{"compound": "mercury zinc telluride (Hg₂Zn₅Te₇)", "space_group": "I-4m2", "system": "Te_Zn⁰ defect (site 2 of 3), 28-atom host supercell, chemical potentials taken from the elemental phases", "method": "DFT (r2SCAN)", "defect formation energy [eV]": 2.73}
{"compound": "NbMo₃Se₆Te₂", "space_group": "P3m1", "system": "Seᵢ⁰ defect, 36-atom host supercell, chemical potentials taken from the elemental phases", "method": "rVV10", "defect formation energy [eV]": 1.44}
{"compound": "Sn2HfF8", "system": "neutral F vacancy (site 3 of 3) in a sheet, 33-atom cell, from the pure elements", "method": "SevenNet-l3i5 (machine-learned potential)", "defect formation energy [eV]": 4.01}
{"compound": "GaBAs2", "space_group": "Fmm2", "system": "neutral Cu interstitial, 32-atom cell, from the pure elements", "method": "PBEsol+D3(BJ)", "remark": "doubtful: it includes the strain energy of another functional's geometry", "defect formation energy [eV]": 2.10}
{"compound": "lithium uranium sulfide (Li₂US₃)", "space_group": "C2/m", "system": "Sᵢ⁰ defect, 36-atom host supercell, chemical potentials taken from the elemental phases", "method": "mBEEF", "remark": "doubtful: it includes the strain energy of another functional's geometry", "defect formation energy [eV]": 1.12}
{"compound": "Zr₈CN₇", "space_group": "P4/mmm", "system": "Vac_N⁰ defect (site 2 of 4), 32-atom host supercell, chemical potentials taken from the elemental phases", "method": "PET-MAD-S 1.6 (machine-learned potential)", "defect formation energy [eV]": 3.16}
{"compound": "HfNb3WC5", "space_group": "R3m", "system": "neutral Hf-on-Nb antisite (site 1 of 3), 40-atom cell, from the pure elements", "method": "DFT (PBEsol)", "defect formation energy [eV]": -0.96}
{"compound": "Mo-Pt-Ga compound Mo₆PtGa", "space_group": "Pm-3", "system": "Ga_Mo⁰ defect, 32-atom host supercell, chemical potentials taken from the elemental phases", "method": "r2SCAN-L", "remark": "doubtful: it includes the strain energy of another functional's geometry", "defect formation energy [eV]": 0.73}
{"compound": "HfZrCSb", "space_group": "P6₃mc", "system": "Sb_Hf⁰ defect, 32-atom host supercell, chemical potentials taken from the elemental phases", "method": "PET-OMAD-S (machine-learned potential)", "defect formation energy [eV]": 4.71}
{"compound": "SnGe₇Te₈", "space_group": "Pm", "system": "Te_Ge⁰ defect (site 1 of 5), 32-atom host supercell, chemical potentials taken from the elemental phases", "method": "PET-OMAD-S (machine-learned potential)", "defect formation energy [eV]": 0.52}
{"compound": "Ti₃CAsN", "space_group": "P-3m1", "system": "Vac_Ti⁰ defect (next to 3 C), 48-atom host supercell, chemical potentials taken from the elemental phases", "method": "r2SCAN+SOC", "remark": "doubtful: it includes the strain energy of another functional's geometry", "defect formation energy [eV]": 5.18}
{"compound": "cesium lutetium silver chloride (Cs₂LuAgCl₆)", "space_group": "Fm-3m", "system": "Vac_Cs⁰ defect, 40-atom host supercell, chemical potentials taken from the elemental phases", "method": "DFT (PBEsol)", "defect formation energy [eV]": 4.69}
{"compound": "orthorhombic caesium lead chloride", "space_group": "Pnma", "system": "Vac_Cl⁰ defect (site 1 of 2), 40-atom host supercell, chemical potentials taken from the elemental phases", "method": "r2SCAN+rVV10", "remark": "doubtful", "defect formation energy [eV]": 3.67}
{"compound": "lanthanum rhodium germanide (La₂Rh₃Ge)", "space_group": "R-3m", "system": "Vac_Rh⁰ defect, 24-atom host supercell, chemical potentials taken from the elemental phases", "method": "OFR2", "remark": "doubtful: it includes the strain energy of another functional's geometry", "defect formation energy [eV]": 1.92}
{"compound": "In2PAs", "space_group": "Pca21", "system": "neutral P vacancy, 32-atom cell, from the pure elements", "method": "DFT (r2SCAN)", "defect formation energy [eV]": 1.94}
{"compound": "Y₃GeC", "space_group": "Cmcm", "system": "Nᵢ⁰ defect, 30-atom host supercell, chemical potentials taken from the elemental phases", "method": "MS-PBEl", "remark": "doubtful: it includes the strain energy of another functional's geometry", "defect formation energy [eV]": -2.03}
{"compound": "Ca2Pt3Zn", "space_group": "R-3m", "system": "neutral Ca vacancy, 24-atom cell, from the pure elements", "method": "DFT (r2SCAN)", "defect formation energy [eV]": 2.10}
{"compound": "Ca-Y-Pd compound CaYPd₆", "space_group": "P-6m2", "system": "Ca_Y⁰ defect, 48-atom host supercell, chemical potentials taken from the elemental phases", "method": "TM", "remark": "doubtful: it includes the strain energy of another functional's geometry", "defect formation energy [eV]": 1.61}
{"compound": "Sr2Bi3", "space_group": "Pnna", "system": "neutral Sr vacancy (site 2 of 2), 40-atom cell, Bi-rich", "method": "DFT (r2SCAN)", "remark": "doubtful", "defect formation energy [eV]": 0.82}
{"compound": "Zr3C2S", "space_group": "P63/mmc", "system": "neutral S-on-C antisite, 48-atom cell, from the pure elements", "method": "SOGGA", "remark": "doubtful: it includes the strain energy of another functional's geometry", "defect formation energy [eV]": -0.62}
{"compound": "MoIr3O8", "space_group": "R-3", "system": "neutral O vacancy (next to 2 Ir and 1 Mo), 24-atom cell, from the pure elements", "method": "DFT-LDA", "defect formation energy [eV]": 4.89}
{"compound": "hafnium carbide (Hf₆C₅)", "space_group": "R-3m", "system": "Vac_Hf⁰ defect (site 1 of 3), C-rich environment, 33 atoms per supercell", "method": "r2SCAN+SOC", "remark": "doubtful: it includes the strain energy of another functional's geometry", "defect formation energy [eV]": 1.23}
{"compound": "tin phosphide (Sn₃P₄)", "space_group": "R-3m", "system": "Vac_Sn⁰ defect (6-fold site), Sn-rich environment, 28 atoms per supercell", "method": "PET-OMAD-S (machine-learned potential)", "defect formation energy [eV]": 2.16}
{"compound": "Ba2HfS4", "space_group": "P21/m", "system": "neutral Hf-on-Ba antisite (6-fold site), 28-atom cell, from the pure elements", "method": "SevenNet-0 (machine-learned potential)", "defect formation energy [eV]": 2.09}